Simulation summary

[ωB97M-V//ωB97X-D3(BJ)] gas-phase dissociative ionization e⁻ + InMe2(NH2) → InMe2⁺ + NH2 + 2 e⁻ (remark: not checked against measurements): minimum energy thermochemically required for the reaction at 0 K = 9.12 eV